DFT results

Within rVV10, Mo4S3Te5 (Cm) (-3.6% strain along [010], no Poisson relaxation) is found to have an electron effective mass m* of 0.59 m₀.
titanium orthosilicate (F-43m) was studied in LAK, where its electron effective mass m* equals 3.97 m₀.
Within r2SCAN meta-GGA, potassium orthovanadate (I-42m) (remark: doubtful) is found to have an electron effective mass m* of 0.90 m₀.
gold copper mercury iodide (AuCuHgI4) (P222) was studied in DFT (PBE), where its electron effective mass m* equals 0.15 m₀.
Within DFT-LDA, cubic PbHfO3 (Pm-3m) (at 3 GPa) is found to have an electron effective mass m* of 0.26 m₀.
copper gallium aluminum selenide (Cu2GaAlSe4) (I-4) (+3% strain along [100], no Poisson relaxation) was studied in DFT (PBEsol), where its electron effective mass m* equals 0.06 m₀.
Within DFT (PBEsol), GeSi2O6 (C222) (+0.5% uniaxial strain along [100]) is found to have an electron effective mass m* of 0.54 m₀.
Within DFT (PBE), gallium aluminum phosphide (Ga3AlP4) (R3m) (+1.2% (0001) biaxial strain) is found to have an electron effective mass m* of 0.20 m₀.